Computed values

## NdSBr (space group P21/c)
r2SCAN+rVV10 results
bulk modulus: 45 GPa

## AuY2Si3 (space group Fmmm)
r2SCAN results
width of the hyperbolic range of photon energy: 0.00 eV
chroma C*: 5
lightness L*: 77
redness a*: -1
yellowness b*: 5
least plasma energy over polarisations: 2.86 eV